Simulation summary

With r2SCAN, we obtain for Li4Mo3S5 (P-1) a formation energy of -1.14 eV per atom. With r2SCAN, we obtain for PbTi3O7 (C2/c) a formation energy of -2.94 eV per atom. Calculations on Pt6SnSb (P4mm) with r2SCAN yield a formation energy of -0.29 eV per atom. With HSE06, we obtain for Ba3Hf2TaNbO12 (R3m) a formation energy of -3.23 eV per atom. With r2SCAN, we obtain for NiIrGe2 (P21/m) a formation energy of -0.32 eV per atom. With r2SCAN+U+rVV10, we obtain for CuZr2O5 (P-1) a formation energy of -3.02 eV per atom. Calculations on NaCa3MgOs2Si2 (P4/nmm) with r2SCAN+rVV10 yield a formation energy of -0.33 eV per atom. With r2SCAN+rVV10, we obtain for La2ThHfO7 (Cmcm) a formation energy of -3.90 eV per atom.